Computed values

amorphous SiO2 with 4.1 OH per nm², Al atom (in C4H10AlO; bonded to O and C, and to 2 O of the surface) of the adsorbed product of the step O-H* + AlMe2(OiPr) → O-AlMe(OiPr)* + CH4, coverage 0.69 per nm²
functional: r2SCAN ΔSCF on r2SCAN+rVV10 geometries
remark: not checked against measurements; one small patch, and a learned potential made the glass; the surface is metastable, as it has a lower form; the product may have lower forms
Al 2p3/2 binding energy shift vs. gaseous dimethylaluminum isopropoxide (reference Al bonded to O and 2 C): 0.18 eV
initial-state part of the Al 2p3/2 shift (relative to Al bonded to O and 2 C in gaseous AlMe2(OiPr)): 0.75 eV
final-state part of the Al 2p3/2 core-level shift relative to Al bonded to O and 2 C in gas-phase AlMe2(OiPr): -0.57 eV